Crystal, Symmetry, Theory, Remark, Result
Y₃Ni, Pnma, r2SCAN, -, largest atomic magnetic moment 0.08 Bohr magnetons; magnetization 0.08 T; absolute spin polarisation at the Fermi level 3 %; magnetic energy difference ΔE = E_other − E_FM (lowest-energy other order) 7 meV per magnetic atom
LiCo₂FeO₆, P1, r2SCAN+U, -, largest atomic magnetic moment 3.85 Bohr magnetons; magnetization 0.00 T; magnetic energy difference ΔE = E_other − E_FM (lowest-energy other order) -22 meV per magnetic atom
Th₂O₂Te, I4/mmm, r2SCAN+rVV10, -, largest atomic magnetic moment 0.03 Bohr magnetons; magnetization 0.04 T; absolute spin polarisation at the Fermi level 57 %
Ca₂TaO₄, Pbca, r2SCAN+rVV10, the magnetic order is undecided, largest atomic magnetic moment 0.29 Bohr magnetons; magnetization 0.10 T; absolute spin polarisation at the Fermi level 74 %; magnetic energy difference ΔE = E_other − E_FM (lowest-energy other order) 0.0 meV per magnetic atom